- Ag2PdF4 in P21/c, (010) surface, 13.1 Å film: HSE06 calculated Eg^dir 3.123 eV